Computed values

Compound & Space group & Case & Functional & Result \\
\hline
ScY$_2$K$_3$S$_6$ & C2/m & - & DFT (r2SCAN) & theoretical density 2.95 g cm⁻³; decomposition energy ΔE$_d$ (compound minus competing phases) 8 meV/atom; cohesive energy (E$_{coh}$) 4.84 eV per atom \\
PbCa$_2$S$_3$ & P-3m1 & - & r2SCAN+rVV10 & minimum energy spacing between the highest and second-highest valence bands near the band edge 0.83 eV; hole effective mass in the lightest direction 0.57 m₀; maximum eigenvalue of the hole effective-mass tensor 1.44 m₀; depth of the highest opposite-spin valence state below the valence band maximum 0.00 eV; splitting between the top two valence bands at the VBM 1.14 eV; average effective mass of the heavier carrier 1.07 m₀ \\
Mo$_2$WSe$_2$S$_4$ & Cmcm & - & a model fitted to full electron-phonon transport (PBEsol, on bands fitted to HSE06's) & p-type PF_max (averaged over directions, model fitted to full electron-phonon matrix elements) 33 μW/(cm K²) \\
PbSn2Te3 & Cmc21 & temperature: 300 & r2SCAN+rVV10 & κ$_L$ along c at 300 K (r2SCAN-BTE) 0.89 W/m·K \\
VTiO$_3$ & R-3 & - & r2SCAN+U & theoretical energy of the absorption threshold above the fundamental gap 0.20 eV; birefringence Δn at 589 nm 1.290; RI at 589 nm 1.84 \\
Ba$_2$Te & Pnma & - & DFT (r2SCAN) & shear modulus 8 GPa; Young's modulus 20 GPa \\
InGa3Se4 & P3m1 & carriers: holes & PBEsol, with HSE06's band energies & acoustic-phonon share of the inverse hole mobility 1/μ$_h$ (nearest 5%) 5 %; HSE06 valence-band density-of-states mass 0.73 m₀ \\
Tl2PtSiS4 & I4/mcm & - & r2SCAN+rVV10 & shear modulus 16 GPa; Young's modulus 43 GPa \\